Computed values

crystal; symmetry; theory; bulk modulus [GPa]
LiAgSc2Te4; I-4; PET-OMAD-S (machine-learned potential); 34